| Compound | System | Functional | Remark | Result |
|---|---|---|---|---|
| N2H4 on the clean Ta-terminated (0001) surface of θ-TaN | non-dissociative adsorption, θ = 1.12 nm⁻² | r2SCAN+rVV10 | the surface is metastable, as it has a lower form; at best metastable, as a reacted form is lower in r2SCAN+rVV10 | shortest bond length between an N atom of the adsorbate and an Ta atom of the surface 2.30 Å; largest change in N-N bond length on adsorption 0.034 Å; largest change in d(N–H) from the free to the adsorbed molecule 0.010 Å |
| N2O/Ta(110), clean surface | non-dissociative adsorption, θ = 0.81 nm⁻² | r2SCAN+rVV10 | at best metastable, as a reacted form is lower in r2SCAN+rVV10 | shortest bond length between an N atom of the adsorbate and an Ta atom of the surface 2.06 Å; shortest bond length between an O atom of the adsorbate and an Ta atom of the surface 2.13 Å; largest change in N-N bond length on adsorption 0.226 Å; largest change in d(N–O) from the free to the adsorbed molecule 0.210 Å |